Computed values

r2SCAN meta-GGA run on ScZrS3 (P-6c2, No. 188) finished: plasma energy = 2.85 eV, root-mean-square Fermi velocity = 5.54 ×10⁵ m/s, interconnect figure of merit ρλ = 34.4 ×10⁻¹⁶ Ω m², ω_p,min = 1.56 eV, largest intraband plasma frequency = 4.42 eV, resistivity × MFP along the best axis = 15.4 ×10⁻¹⁶ Ω m²
r²SCAN+rVV10 shifted to the HSE06 gap run on CuC2N3 (Cmcm) finished: direct optical absorption onset E_onset at 1 μm⁻¹ = 3.63 eV, theoretical onset energy in excess of the band gap E_g = 0.23 eV, direct optical absorption onset E_onset at 10 μm⁻¹ = 3.97 eV, absorption coefficient at 589 nm from direct transitions = 0.00 per μm, maximum theoretical PV efficiency for a 0.5-micrometer-thick absorber (direct absorption only) = 0.7 %